Compound & Space group & Case & Functional & Remark & Result \\
\hline
cubic Laves phase Al2Sr & - & point defect v_Al^{0}, cell size N_atoms = 48 & r2SCAN meta-GGA & doubtful: the average over energy may be far from the value at the Fermi level itself, and can even change the other way & density of states within about 0.4 eV of the Fermi level 0.499 states/eV per atom \\
MoNbN2 & P3m1 & point defect Se_N (site 2 of 4), 6.25% Se doping & DFT (PBEsol) & - & density of states within about 0.4 eV of the Fermi level 0.352 states/eV per atom \\
NbSi4C5 & Cm & - & DFT (PBE) & - & density of states within about 0.4 eV of the Fermi level 0.222 states/eV per atom \\
NiSbS & P213 & - & r2SCAN meta-GGA & - & density of states within about 0.4 eV of the Fermi level 0.455 states/eV per atom \\
Au3Pt3Mo2 & P4mm & point defect Zn_Au (next to 4 Au, 4 Mo and 4 Pt), 16.7% Zn doping & DFT-LDA & - & density of states within about 0.4 eV of the Fermi level 1.462 states/eV per atom \\
Ga2NP & R3m & C substituting for P, 1 in 7 & DFT (PBEsol) & - & density of states within about 0.4 eV of the Fermi level 0.108 states/eV per atom \\
Ta2CN & P3m1 & neutral N vacancy, 36-atom cell & r2SCAN meta-GGA & - & density of states within about 0.4 eV of the Fermi level 0.385 states/eV per atom \\
ordered Ta0.5Nb0.5SeTe & P-6m2 & substitutional vanadium on the Nb site, 1 of 4 replaced & DFT (PBE) & - & density of states within about 0.4 eV of the Fermi level 0.679 states/eV per atom; spin polarisation near the Fermi level -10.33 %; net spin moment of the cell 3.153 μB; largest spin moment on one atom 1.725 μB \\